Computed values

Calculations on the H-transfer step from adsorbed CHCHCO to the Co(0001) surface, CHCHCO* → CCHCO* + H* with optB88-vdW//rev-vdW-DF2 (remark: not checked against measurements) yield a reaction energy (each species adsorbed separately) of 0.06 eV.
With r2SCAN, we obtain for a Zn atom (bonded to 4 O; 3.04 Å from the defect) at interstitial H (charge -1; as a hydroxyl; nearest metals Ga at 2.4 Å, In at 2.6 Å, In at 2.8 Å, Ga at 2.8 Å and In at 2.8 Å) in reduced-density amorphous InGaZnO4 (ρ = 5.53 g cm⁻³) (remark: such values missed their lab check; a learned potential made the glass; the structure isn't a minimum in HSE06; metals trap two of the electrons, and in HSE06 such forms are almost never as stable as charge +1; includes a lasting rearrangement of the glass) a quadrupole coupling C_Q of ⁶⁷Zn of -21.7 MHz and a field-gradient asymmetry η of 0.53.
Calculations on the band of the antisymmetric Ge-H stretch of GeH3 bonded to Si (mixed with the antisymmetric Ge-H stretch of GeH3 bonded to Ge; 2 modes per cell) at the reacting site after the step Ge2H6(g) → GeH3* + GeH3* (at neighbouring atoms of two dimers in one row (bare Si and bare Ge)) on otherwise hydrogen-saturated 2×1 silicon (001) surface (2.4 nm² cell) with PBEsol (remark: the product may have lower forms) yield a harmonic wavenumber (intensity-weighted mean) of 2081 cm-1.
With r²SCAN+rVV10, we obtain for a surface Ni atom (bonded to 6 Al and 4 Ni, and to Cl of the adsorbate; 0.2 Å below the adsorbate-free surface's top heavy atom; one of 2 alike) beside reacted SiMeCl3 (split into CH3Cl2Si (on Ni) and Cl (on Al and Ni)) on clean NiAl(110) (coverage 1.08 per nm²) (remark: other products may be lower) a shortest bond length Ni-Al of 2.38 Å, a longest bond length Ni-Al of 2.60 Å, a shortest bond length Ni-Ni of 2.76 Å, a longest bond length Ni-Ni of 2.88 Å and a bond length Ni-Cl (to the adsorbate) of 2.53 Å.
With r²SCAN+rVV10, we obtain for Sm-doped tetragonal (P42/nmc) ZrO2 with Sm on 18.8% of cation sites and compensating vacancies on 4.69% of O sites (stress-free, one quasi-random Zr26Sm6O61 cell) (remark: not checked against measurements; the tetragonal cell is distorted, and is tetragonal only on average; nearer to cubic than to tetragonal) a shortest edge of the pseudocubic cell of 5.167 Å, a middle edge of the pseudocubic cell of 5.175 Å and a longest edge of the pseudocubic cell of 5.179 Å.
Calculations on a C dangling bond (backed by three C, a C on a Si site of the top layer) near the interface of SiO2 on the polar faces of 4H-SiC (model 4) (0.9 Å into the 4H-SiC from interface 1, the Si face, (0001), of 4H-SiC against SiO2, total charge 0, reaction: C• + H2O → C-OH + H) with r2SCAN (remark: one path at one site in one model; not checked against measurements) yield a forward barrier of 2.27 eV, a reverse barrier of 0.71 eV and a reaction energy (final less initial state) of 1.56 eV.
Calculations on epitaxial Zn strained to the in-plane lattice of Ir(100) with r²SCAN+rVV10 (remark: this method missed its lab check on wetting) yield an energy per atom to add monolayer 1 from the unstrained bulk metal (negative if it wets) of -1.18 eV, an energy per atom to add monolayer 2 from the unstrained bulk metal of 0.05 eV, an energy per atom to add monolayer 3 from the unstrained bulk metal of 0.03 eV, a change in surface energy from the first monolayer, against the bulk metal of -2.57 J/m², a binding energy per atom of the first monolayer against free atoms (positive if bound) of 2.86 eV and an energy per atom to bury the first monolayer under the substrate's top layer of 1.06 eV.
Calculations on an O atom (bonded to 4 Zn; 2.74 Å from the defect) at interstitial H (charge -1; as H on metal; nearest metals Zn at 1.7 Å, Zn at 1.7 Å, In at 2.6 Å, Zn at 2.8 Å and Zn at 3.0 Å) in In-Zn-O in the amorphous phase (In:Zn at. ratio 1:3) with HSE06 on r²SCAN geometries (remark: such values missed their lab check; a learned potential made the glass; usually not the lowest form at this charge; includes a lasting rearrangement of the glass) yield a quadrupole coupling C_Q of ¹⁷O of -2.34 MHz.
Calculations on an O-vacancy defect near the Al2O3–In0.5Ga0.5As(001) (cation-terminated) interface (0.8 Å into the amorphous Al2O3 from interface 2, the lower cation-terminated (001) face of In0.5Ga0.5As against Al2O3, at a site bonded to 1 Al + 1 Ga + 1 In) with HSE06 (remark: one site in one model; one charge is only metastable; includes a wider rearrangement of the stack; this method missed its lab check) yield a transition level above valence band of In0.5Ga0.5As (-1/-2) of 0.98 eV, a transition level below conduction band of In0.5Ga0.5As (-1/-2) of -0.46 eV, a transition level above valence band of amorphous Al2O3 (-1/-2) of 2.95 eV and a transition level below conduction band of amorphous Al2O3 (-1/-2) of 2.49 eV.
With rev-vdW-DF2, we obtain for SiHN(CH3)2 on the Si/Ti-terminated C54 TiSi2(131) surface (a < b < c setting) a net Bader charge on the adsorbate of -0.37 e, a work function change on adsorption (one adsorbate per 1.11 nm²) of -0.50 eV and a highest harmonic wavenumber of the adsorbate of 3011 cm-1.
Calculations on a vacuum-separated HfO2 (101) slab containing 8 cation planes and constructed from the non-centrosymmetric orthorhombic structure (space group Pca2_1) (polar axis c, with 3 H2O taken up on each face per 36 Å² cell) with r²SCAN on r²SCAN+rVV10 geometries (remark: not checked against measurements; it may have no barrier to the lower form; sensitive to the arrangement of H; only metastable) yield a vacuum level at the polarization's positive face minus that at its negative face of -3.11 eV.
With PBE0-D3(BJ)//ωB97X-D3(BJ), we obtain for gaseous Mg(OEt) (name: ethoxomagnesium) (remark: not checked against measurements) a vertical ionization energy of 7.52 eV, an adiabatic ionization energy of 7.36 eV, a vertical electron affinity of 1.08 eV, an adiabatic electron affinity of 1.18 eV and an anion vertical detachment energy of 1.22 eV.
With transition-state theory on optB88-vdW//r²SCAN+rVV10, we obtain for H2 adsorbed on a full inhibitor layer of acetic acid (bound by AcOH + NH2* → C2H3O2* + NH3; 4.3 per nm²) on amorphous Si3N4 with 4.3×10¹⁴ cm⁻² NH2 and 4.3×10¹⁴ cm⁻² NH (1.16 nm² cell) (remark: r2SCAN+rVV10 missed its lab check on layers' densities and losses; one patch of a glass that a learned potential made; the slab has a lower form) a Arrhenius activation energy of molecular desorption (250 °C) of 0.04 eV, a log10 of the rate constant of molecular desorption in s⁻¹ (150 °C) of 12.2, a log10 of the rate constant of molecular desorption in s⁻¹ (250 °C) of 12.3, a log10 of the rate constant of molecular desorption in s⁻¹ (350 °C) of 12.3 and a log10 of the rate constant of molecular desorption in s⁻¹ (450 °C) of 12.3.
With rev-vdW-DF2, we obtain for SiMe3Cl adsorbed on bare CoSi2(111), ending in a Si-Co-Si trilayer (coverage 0.91 per nm², intact) (remark: not checked against measurements) an adsorption energy (negative if bound) of -0.40 eV.
Calculations on pseudomorphic Pd on TiN(111) with 1 ML O in place of the next N layer with RPBE (remark: the same calculation in r2SCAN+rVV10 missed its lab check on wetting; an idealized termination) yield a binding energy per atom of the first monolayer against free atoms (positive if bound) of 1.83 eV.
With r²SCAN+rVV10, we obtain for the reaction Ti-O + H2O → Ti-OH + H-O of one molecule with one Ti-O bond in SrTiO3 with an amorphous structure (at one 1.8 Å bond picked for a low transition state, with the attacked Ti bonded to 5 O, and the leaving O to 1 Ti and 3 Sr at angles of 100°, 100° and 106° to the bond, in the product) (remark: a learned potential made the glass; other bonds change too; the attacked bond doesn't fully break) a distance from the attacked Ti to the leaving O of 2.02 Å, a distance from the attacked Ti to the molecule's O of 2.13 Å, a distance from the molecule's O to the transferred H of 3.53 Å and a distance from the leaving O to the transferred H of 0.98 Å.
Calculations on gas-phase bond cleavage in TiClBr⁻ yielding TiCl + Br⁻ with ωB97M-V//ωB97X-D3(BJ) (remark: not checked against measurements; a ground state's spin is unsure; the ion may have a lower form) yield a dissociation energy at 0 K of 2.38 eV.
Calculations on an In atom (bonded to 6 O; 3.66 Å from the defect) at an O vacancy holding one H (charge +1; as H on metal; the missing O was bonded to 4 In; nearest metals In at 1.9 Å, In at 2.3 Å, In at 2.3 Å, In at 2.4 Å and In at 3.8 Å) in amorphous In-Ga-Zn oxide (In:Ga:Zn = 5:1:6) with HSE06 on r²SCAN geometries (remark: such values missed their lab check, which had only other elements; a learned potential made the glass; the sign means little, as η is near 1) yield a quadrupole coupling C_Q of ¹¹⁵In of 252 MHz.
Calculations on MoCl5 adsorbed on a full inhibitor layer of dichlorodimethylsilane (bound by SiMe2Cl2 + H* → SiC2H6Cl* + HCl; 2.8 per nm²) on amorphous SiO2 with 4.1 OH per nm² (1.45 nm² cell) with r²SCAN+rVV10 (remark: not checked against measurements; one patch of a glass that a learned potential made; the slab has a lower form) yield a molecular adsorption energy (negative if bound) of -0.52 eV.
Calculations on near-interface V_O, a-Al2O3 on bixbyite In2O3(001) (1.9 Å into the amorphous Al2O3 from interface 1, total charge +2, reaction: H in the O vacancy + H on a nearby anion → the vacancy + H2) with r²SCAN + harmonic transition-state theory (remark: one path at one site in one model; only H's modes are counted; no tunnelling; not checked against measurements) yield a kinetic isotope effect on the forward rate, hydrogen over deuterium (at 125 °C) of 3.9, a kinetic isotope effect on the forward rate, hydrogen over deuterium (at 400 °C) of 2.5, a kinetic isotope effect on the reverse rate, hydrogen over deuterium (at 125 °C) of 2.5 and a kinetic isotope effect on the reverse rate, hydrogen over deuterium (at 400 °C) of 2.2.
With scalar-relativistic r²SCAN, we obtain for an isolated pair of neutral Ne and Ru atoms (lowest electronic state found, the interaction energy over the bare nuclei's repulsion) (remark: not checked against measurements) a screening function (3 Å apart) of 1.22e-05.
Calculations on interstitial N inside the layer in free-standing monolayer 2H-WS2 with dielectric-dependent range-separated hybrid r²SCAN (remark: the same atoms are lower as another defect; such values missed their lab check) yield a transition level above valence band (+1/0) of 0.34 eV, a transition level below conduction band (+1/0) of 2.58 eV, a transition level relative to the vacuum level (+1/0) of -6.09 eV, a transition level above valence band (0/-1) of 2.06 eV, a transition level below conduction band (0/-1) of 0.87 eV and a transition level relative to the vacuum level (0/-1) of -4.38 eV.
With transition-state theory on ωB97M-V//r²SCAN+rVV10, we obtain for the reaction O-H* + Ta(NMe2)5 → O-Ta(NMe2)4* + HNMe2 (Ta(NMe2)5 = pentakis(dimethylamido)tantalum) on a-Al2O3 slab with 7.2 surface OH per nm² (1.11 nm² cell, gas at 10 Pa) (remark: r2SCAN+rVV10 missed its lab check on sticking probabilities; one patch of a glass that a learned potential made; other bonds change too; the slab has a lower form) a log10 of the reverse rate constant in s⁻¹ (250 °C) of 3.3 and a log10 of the reaction probability per collision (250 °C) of 0.0.
With detailed balance with unit sticking on r²SCAN+rVV10//rev-vdW-DF2, we obtain for MoO2(acac)2 adsorbed on Mo(111) (acac: acetylacetonate) (remark: the same calculation in rev-vdW-DF2 missed its lab check on binding energies; some starts fell apart, so it may be short-lived) a log10 of the desorption rate constant in s⁻¹ (200 °C) of -61.1, a log10 of the desorption rate constant in s⁻¹ (300 °C) of -46.5 and a log10 of the desorption rate constant in s⁻¹ (400 °C) of -36.3.